| Compound | System | Theory | Remark | E(TS) − E(adsorbed reactants) [eV] | Transition-state energy relative to the separated reactants [eV] | ΔE‡_rev (adsorbed products → TS) [eV] | Overall kinetic barrier (largest E_later − E_earlier over all pairs of states, counting desorption) [eV] |
|---|---|---|---|---|---|---|---|
| (101) surface of α-cristobalite SiO2 with 4.9 Q³ silanols per nm² | reaction O-Zr(C5H5)(NMe2)(OH)* + H2O → O-Zr(C5H5)(OH)2* + HNMe2 (co-reactant's ligand exchange; following O-H* + ZrCp(NMe2)3 → O-Zr(C5H5)(NMe2)2* + HNMe2 and then O-Zr(C5H5)(NMe2)2* + H2O → O-Zr(C5H5)(NMe2)(OH)* + HNMe2; the grafted Zr is bonded to one O of the surface), 1.63 nm² cell | r²SCAN+rVV10 | this method missed its lab check on barriers | 0.39 | -0.39 | 1.00 | 0.86 |